Simulation summary

Pb2SnS2Te(10-10) surface [P-3m1], 7.4-Å-thick slab by SCAN+rVV10 -> ionization potential 5.31 eV
Cs2IrFCl5 [I4mm], (100) surface, 7.1 Å film by HSE03 (remark: doubtful: this k-mesh is coarse for a metal) -> ionization potential 6.81 eV
Cu2ZnO3(100) surface [Pmmn], 3.9-Å-thick slab by HSE -> ionization potential 5.96 eV
CdZnO2(010) surface [Pna2_1], 10.3-Å-thick slab by HLE16 -> ionization potential 7.16 eV
zircon-type ScAsO4(110) surface [I4_1/amd], 9.5-Å-thick slab by HSE -> ionization potential 9.06 eV
CdHgZnTe3(11-20) surface [P3m1], 9.0-Å-thick slab by r2SCAN+D3(BJ) -> ionization potential 5.40 eV
Ag3Zn2F8(110) surface [C2/m], 11.1-Å-thick slab by HSE -> ionization potential 8.14 eV
Hf3Zr2Se10 [C2/m], two-dimensional structure, 1-layer-thick film by r2SCAN+D3(BJ)-ATM -> ionization potential 5.89 eV
AgBS2(100) surface [P2_1], 13.0-Å-thick slab by mTASK -> ionization potential 5.80 eV
AgCd2AlO4 [I-42m], (100) surface, 7.6 Å film by r2SCAN+rVV10 -> ionization potential 6.77 eV
KBH4(001) surface [P4_2/nmc], 13.0-Å-thick slab by HISS -> ionization potential 8.11 eV
ZnTe(010) surface [Pmmn], 13.2-Å-thick slab by BEEF-vdW -> ionization potential 5.27 eV [experiment: ZnTe (cubic): ionisation energy 5.76 eV (298 K, photoelectric threshold)]
Ga4BAs3Sb2 [R3m], (11-20) surface, 6.0 Å film by vdW-DF3-opt2 -> ionization potential 5.10 eV
GeP [R-3m], two-dimensional structure, thickness of 2 layers by optB86b-vdW -> ionization potential 5.35 eV
HfSn2S3Se3 [R3], two-dimensional structure, thickness of 2 layers by HSEsol (remark: doubtful) -> ionization potential 6.50 eV
YCuS2(001) surface [P2_12_12_1], 18.5-Å-thick slab by HSE -> ionization potential 6.22 eV
Pb2CdI6 [P-31m], two-dimensional structure, 1-layer-thick film by TASK -> ionization potential 6.71 eV
LuScO2(11-20) surface [R-3m], 5.2-Å-thick slab by HSE -> ionization potential 2.56 eV
SrScSb(100) surface [P4/nmm], 11.3-Å-thick slab by MGGAC -> ionization potential 3.49 eV
Cs4KAu5 [P4/mmm], (110) surface, 5.9 Å film by WC -> ionization potential 2.04 eV
ScCuOS(101) surface [P4/nmm], 13.2-Å-thick slab by r2SCAN-L -> ionization potential 4.39 eV
KRhF6(11-20) surface [R-3m], 3.8-Å-thick slab by r²SCAN -> ionization potential 8.06 eV
Ga4BNP4(010) surface [Cm], 5.4-Å-thick slab by WC -> ionization potential 5.33 eV
Cu2HgSnS4 [Pmn21], (110) surface, 10.1 Å film by optB88-vdW -> ionization potential 5.17 eV
Cd4HgSe5(11-20) surface [R3m], 8.6-Å-thick slab by HSEsol -> ionization potential 6.22 eV
LaBrI2(110) surface [P2_1/m], 11.6-Å-thick slab by HSE -> ionization potential 7.02 eV
Sr2MgSb2(100) surface [Cmc2_1], 4.7-Å-thick slab by r²SCAN -> ionization potential 3.79 eV
Rb2MoO2S2(001) surface [C2/c], 4.2-Å-thick slab by MGGAC -> ionization potential 5.96 eV
InGa4As4Sb(100) surface [Imm2], 8.3-Å-thick slab by r²SCAN -> ionization potential 4.95 eV
Sr2AlBiO6(100) surface [I4/m], 5.6-Å-thick slab by LDA -> ionization potential 5.06 eV
TiSe2 [R-3m], sheet, 1 layer by HISS+SOC -> ionization potential 5.38 eV
Pb5Se2Te3(100) surface [I4/mmm], 8.9-Å-thick slab by r2SCAN+rVV10 -> ionization potential 4.84 eV